Calculated properties

CrPtGa in No. 156 | rMGGAC | magnetic moment: 1.36 μB/atom
tetrataenite (NiFe), uniaxial strain ε = +1.5% along [110] | PBEsol | lattice constant a: 2.477 Å | lattice constant c: 3.524 Å | density: 8.803 g/cm³ | mean distance to the nearest neighbour: 2.470 Å | shortest distance from Fe to its first shell of neighbours: 2.470 Å | longest distance from Fe to its first shell of neighbours: 2.498 Å [measured: unstrained NiFe (tetrataenite, P4/mmm): a = 2.533, c = 3.582 Å (X-ray diffraction), density 8.275 g/cm³ (calculated from cell)]